DFT results

* LaAlO3/Na0.5Ag0.5SbO3 on Na0.5Ag0.5SbO3(001): a dielectric-dependent hybrid + SOC valence band lineup (LaAlO₃ measured from Na₀.₅Ag₀.₅SbO₃) -0.443 eV, theoretical band gap of LaAlO₃ 5.428 eV, theoretical band gap of Na₀.₅Ag₀.₅SbO₃ 1.638 eV
* orthorhombic NiSi (001) on rhombohedral Ga₂O₃ (011̄2): r2SCAN+rVV10 shortest distance across the interface 1.69 Å, interface dipole 0.11 eV